DFT results

According to rev-vdW-DF2, a sheet of tungsten disulfide [P6_3/mmc, #194] (1 monolayer) has a hole mass (harmonic mean over directions) of 0.415 m_e. At the DFT (PBEsol) level, the Ga3AlN3P(010) surface [Cm, #8] (5.0 Å thick film) shows an electron affinity of 4.07 eV. At the DFT (PBEsol) level, LiAg3C2O6 [P1, #1] shows a volume of 11.9 Å³ per atom. According to DFT (PBEsol), the t-hafnium oxide(100) surface (8.9 Å thick film) has an ionization potential of 5.12 eV. At the DFT (PBEsol) level, a neutral native O interstitial in cobalt zinc oxide CoZnO2 [P-4m2, #115] (32 atoms per supercell) shows a density of states within about 0.4 eV of the Fermi level of 0.460 states/eV per atom, a net spin moment of the cell of 0.000 μB and a largest spin moment on one atom of 2.094 μB. At the PET-MAD-S 1.6 (machine-learned potential) level, LaRu2P2 [I4/mmm] shows a volume of 18.1 Å³ per atom. At the DFT (r2SCAN) level, a neutral Si monovacancy in MgZnSiO4 [Imma, #74] (28 atoms per supercell) shows a net spin moment of the cell of 4 μB and a largest spin moment on one atom of 0.416 μB. At the optB88-vdW level, Se replacing P in Al2B2N2AsP [P-6m2, #187] (on 1 of 4 sublattice sites) (remark: doubtful: it includes the strain energy of another functional's geometry) shows a substitution energy of 1.60 eV. At the DFT (r2SCAN) level, Al3P2As [P3m1] shows a computed widest gap near the Fermi level of 1.707 eV and a computed gap between filled and empty levels of 1.707 eV. At the DFT (LDA) level, a neutral Ni antisite on the Si site (site 2 of 2) in NiSi3P4 [I-42m, #121] (32-atom simulation cell, with respect to the elemental phases) (remark: doubtful: it includes the strain energy of another functional's geometry) shows a formation energy of 0.25 eV. At the PET-OMat-S (machine-learned potential) level, Hf replacing Sn (site 1 of 2) in Sn2Si3GeN8 [Pm, #6] (on 1 of 4 sublattice sites) shows a substitution energy of -4.08 eV. According to AM05, the lithium molybdenum nitride LiMoN2 [Cm, #8] (biaxially strained by +2% in the ordered crystal's own (10-10) plane) (remark: doubtful) has a density of states within about 0.4 eV of the Fermi level of 0.526 states/eV per atom. According to rev-vdW-DF2, a (100) slab of scandium tantalum boride ScTaB2 [Pmn2_1, #31] (9.4 Å thick film) (remark: doubtful: it includes the strain energy of another functional's geometry) has a surface energy of 2.91 J/m². According to rigid-ion Morse (force field), the GeSiO4(001) surface [P-42_1m, #113] (5.6 Å thick film) has a surface energy of 1.22 J/m². At the DFT (PBEsol) level, the (110) surface of CuTe [Fm-3m] (7.6 Å film) shows a density of states within about 0.2 eV of the Fermi level of 0.625 states/eV per atom. At the DFT (PBEsol) level, Ga substituting for Si in CoSi2 [I4/mmm] (under +1% of biaxial strain in the (001) plane, 1 in 16) shows a lattice constant a of 3.804 Å, a lattice constant c of 5.274 Å, a mean distance from the doped site to its 4 nearest neighbours of 2.367 Å and a change in volume per atom of 0.677 %. According to PET-OMat-S (machine-learned potential), the intermetallic CoFe(010) surface [P2_1/m, #11] (7.9 Å thick film) has a surface energy of 2.34 J/m². According to hybrid DFT (HSE06), the (010) surface of YSc2N3 [Immm] (7.0 Å film) has an electron affinity of 2.66 eV. At the PBE+D4 level, the B2 potassium chloride(110) surface (13.6 Å thick film) shows an electron affinity of 1.18 eV. Experimentally, KCl (Fm-3m) has an electron affinity of 0.38 eV (single crystal, additively coloured crystal with K colloids, 300-450 C, assuming metal work function 2.2 eV, electronic conductivity temperature dependence). According to DFT (PBEsol), SiGe [P-6m2, #187] has a computed gap between filled and empty levels of 0.026 eV. At the DFT (PBEsol) level, Ag replacing Si (site 2 of 2) in GeSi3O8 [C2, #5] (on 1 of 6 sublattice sites) (remark: doubtful) shows a substitution energy of 10.97 eV. According to DFT (PBE), orthorhombic tungsten phosphide has a density of states within about 0.2 eV of the Fermi level of 0.409 states/eV per atom. At the DFT (LDA) level, a neutral Ti monovacancy in titanium disulfide [P-3m1, #164] (27 atoms per supercell) shows a density of states within about 0.4 eV of the Fermi level of 0.368 states/eV per atom. At the optB86b-vdW level, the tetragonal scheelite bismuth vanadate(001) surface (8.7 Å thick film) (remark: doubtful: it includes the strain energy of another functional's geometry) shows a surface energy of 0.66 J/m². At the DFT (PBEsol) level, a (10-10) slab of scandium indium nitride Sc2InN3 [P-3m1, #164] (11.2 Å thick film) shows an ionization potential of 3.74 eV. According to DFT (PBE), the intermetallic Sc2In(11-20) surface [P6_3/mmc, #194] (7.6 Å thick film) has a mean distance to the nearest neighbour of 3.004 Å, a distance between the film's outermost nuclei of 5.248 Å and a shortest distance between two atoms of 2.911 Å. According to WC, the Ge3SSeTe(11-20) surface [P3m1, #156] (7.9 Å thick film) has an electron affinity of 3.96 eV. At the DFT (r2SCAN) level, the (010) surface of InGa4P5 [Cm] (3.9 Å film) shows a mean distance to the nearest neighbour of 2.303 Å, a distance between the film's outermost nuclei of 2.567 Å and a shortest distance between two atoms of 2.278 Å. According to DFT (PBE), the reidite-type hafnium silicate(001) surface (10.5 Å thick film) has a computed band gap of 4.55 eV. Experimentally, bulk HfSiO4 (amorphous) has a band gap of 6.0 eV. At the DFT (PBE) level, Cd replacing Mg (12-fold site) in intermetallic Mg17La2 [P6_3/mmc, #194] (on 1 of 34 sublattice sites) shows a lattice constant a of 10.34 Å, a lattice constant c of 10.13 Å, a mean distance from the doped site to its 12 nearest neighbours of 3.228 Å and a change in volume per atom of -0.451 %. According to DFT (r2SCAN), the (11-20) surface of LiCrPBr [P3m1] (7.0 Å film) has a largest spin moment on one atom of 3.649 μB. According to DFT (r2SCAN), the (11-20) surface of 4H-ZnS [P63mc] (9.5 Å film) has an ionization potential of 6.39 eV. In experiments on ZnS (phase not stated), the ionisation energy is 7.5 eV.